DFT results

With PBEsol, we obtain for Mn2AlPt (P4/mmm) (remark: not the ground state) a minimum optical phonon frequency ω_min at the Γ point (imaginary modes negative) of 166.8 cm-1. With SevenNet-l3i5 (machine-learned potential), we obtain for ordered Mg0.6Hg0.4Se (R3m) a minimum optical phonon frequency ω_min at the Γ point (imaginary modes negative) of 21.34 cm-1. Calculations on C18H10F3NO6S4 (P-1) (at 3 GPa) with r2SCAN+D3(BJ) yield a minimum optical phonon frequency ω_min at the Γ point (imaginary modes negative) of 35.01 cm-1. With PBEsol, we obtain for Rb2AsSiH (P21/m) a minimum optical phonon frequency ω_min at the Γ point (imaginary modes negative) of 47.48 cm-1. Calculations on Fe2PtPdNi2 (P4/mmm) with PET-OMat-S (machine-learned potential) yield a minimum optical phonon frequency ω_min at the Γ point (imaginary modes negative) of 73.25 cm-1. Calculations on Rb3NaAg2Bi2 (Pm) with r²SCAN yield a minimum optical phonon frequency ω_min at the Γ point (imaginary modes negative) of 39.91 cm-1. With PBEsol, we obtain for ZnHfO3 (R3c) a minimum optical phonon frequency ω_min at the Γ point (imaginary modes negative) of 84.39 cm-1. Calculations on MgSiB4 (P6/mmm) with PET-MAD-S 1.6 (machine-learned potential) yield a minimum optical phonon frequency ω_min at the Γ point (imaginary modes negative) of -43.36 cm-1. With MACE-MPA-0 (machine-learned potential), we obtain for MnCo2Pt8 (C2/m) a minimum optical phonon frequency ω_min at the Γ point (imaginary modes negative) of 75.43 cm-1. With MACE-MPA-0 (machine-learned potential), we obtain for Ta3V4 (I4/mmm) a minimum optical phonon frequency ω_min at the Γ point (imaginary modes negative) of 41.23 cm-1. With PET-OMat-S (machine-learned potential), we obtain for V2GaS4 (I41/amd) a minimum optical phonon frequency ω_min at the Γ point (imaginary modes negative) of -73.66 cm-1. Calculations on Co5PtNi2 (I4/mmm) with PET-OMat-S (machine-learned potential) yield a minimum optical phonon frequency ω_min at the Γ point (imaginary modes negative) of 114.1 cm-1. With PBEsol, we obtain for CuMg5 (P4/mmm) a minimum optical phonon frequency ω_min at the Γ point (imaginary modes negative) of 90.95 cm-1. Calculations on Ca4NiSe6 (R-3c) with PBEsol yield a minimum optical phonon frequency ω_min at the Γ point (imaginary modes negative) of 21.66 cm-1. With SevenNet-l3i5 (machine-learned potential), we obtain for Ca2Pb3O8 (C2/m) a minimum optical phonon frequency ω_min at the Γ point (imaginary modes negative) of 71.58 cm-1. With PET-OMat-S (machine-learned potential), we obtain for YScRh2Te2 (P-4m2) a minimum optical phonon frequency ω_min at the Γ point (imaginary modes negative) of 107.2 cm-1. With HSE06+D3(BJ), we obtain for C20H28I2O4 (P21/c) a minimum optical phonon frequency ω_min at the Γ point (imaginary modes negative) of 20.11 cm-1. With HSE06, we obtain for Ba2CoAl (R3m) a minimum optical phonon frequency ω_min at the Γ point (imaginary modes negative) of 30.27 cm-1. Calculations on K2PbCl4 (C2/m) with r²SCAN yield a minimum optical phonon frequency ω_min at the Γ point (imaginary modes negative) of 50.09 cm-1. With HISS, we obtain for K5AgO2Te (P4/mmm) a minimum optical phonon frequency ω_min at the Γ point (imaginary modes negative) of 67.96 cm-1. Calculations on ordered Mg0.5Zn0.5Se0.75Te0.25 (P3m1) with PET-OMat-S (machine-learned potential) yield a minimum optical phonon frequency ω_min at the Γ point (imaginary modes negative) of 34.22 cm-1. Calculations on MgZrIrAl (F-43m) with PBEsol yield a minimum optical phonon frequency ω_min at the Γ point (imaginary modes negative) of 150.9 cm-1, an average high-frequency dielectric constant of 19.24, a mean long-wavelength refractive index of 4.387 and an optical birefringence (extraordinary minus ordinary) of 0.000. Calculations on Ir3Pd5 (C2/c) with PET-MAD-S 1.6 (machine-learned potential) yield a minimum optical phonon frequency ω_min at the Γ point (imaginary modes negative) of 70.72 cm-1. With PET-OMat-S (machine-learned potential), we obtain for Rb2PbTe2 (Ibam) a minimum optical phonon frequency ω_min at the Γ point (imaginary modes negative) of 23.79 cm-1. Calculations on CdSrPBr (R3m) with PBEsol yield a minimum optical phonon frequency ω_min at the Γ point (imaginary modes negative) of 70.28 cm-1. With PBEsol, we obtain for NbV5C3 (P31m) a minimum optical phonon frequency ω_min at the Γ point (imaginary modes negative) of 203.5 cm-1. With r²SCAN, we obtain for NbMnIn (P63/mmc) a minimum optical phonon frequency ω_min at the Γ point (imaginary modes negative) of 53.21 cm-1. With PBEsol, we obtain for MgSc2SiSe6 (R-3) a minimum optical phonon frequency ω_min at the Γ point (imaginary modes negative) of 74.83 cm-1. Calculations on LuPt5 (P6/mmm) with PET-OMat-S (machine-learned potential) yield a minimum optical phonon frequency ω_min at the Γ point (imaginary modes negative) of -33.37 cm-1. With PET-OMat-S (machine-learned potential), we obtain for Ga3In4BN8 (P3m1) a minimum optical phonon frequency ω_min at the Γ point (imaginary modes negative) of -256.5 cm-1. With LDA, we obtain for Zn3SeTe2 (I-4m2) a minimum optical phonon frequency ω_min at the Γ point (imaginary modes negative) of 44.18 cm-1. With HSE06, we obtain for SiGe (P-6m2) (+1.5% biaxial strain in the (10-10) plane, other dimensions held) a minimum optical phonon frequency ω_min at the Γ point (imaginary modes negative) of 67.66 cm-1.